Simulation summary

[r²SCAN] MgNb4O10 in P1: theoretical E_gap = 0.54 eV
[r²SCAN] uranium dodecaboride in Fm3̄m: theoretical E_gap = 0.00 eV; vs observed: band gap 0 eV (cubic UB12 type, a metal, no gap)
[r²SCAN] Ba in Im-3m, no spin: theoretical E_gap = 0.00 eV; vs observed: Ba (bcc, Im-3m): band gap 0 eV (a metal, no gap)
[PBE0] Al2MoO6 in P42/mnm: theoretical E_gap = 3.11 eV